Task: estimate the PBEsol result for the band of the O-H stretch of weakly hydrogen-bonded OH bonded to Si (one mode per cell) at the reacting site before the step O-H* + (O)2Hf(C5H5)(NMe2)* → (O)3Hf(C5H5)* + HNMe2 (earlier: HfCp(NMe2)3 binds at O-H and loses NMe2 as HNMe2, then the grafted group loses NMe2 as HNMe2 to another O-H) on amorphous SiO2 surface with 4.1 OH groups per nm² (computational cell 1.5 nm² in area) (remark: such values missed their lab check in r2SCAN+rVV10; one small patch, and a learned potential made the glass).
Answer: harmonic vibrational wavenumber ν̃ 3632 1/cm